First-principles data

With dielectric-dependent range-separated hybrid r²SCAN, we obtain for Cr on Hf's site in free-standing monolayer 1T-HfS2 (remark: depends on the cell's size; one charge is never the lowest in HSE06 (negative U); such values missed their lab check) a (0/+1) thermodynamic transition level above the valence band edge of 0.57 eV, a (0/+1) thermodynamic transition level below the conduction band edge of 2.49 eV and a defect level ε(+1/0) with respect to the vacuum level of -6.93 eV.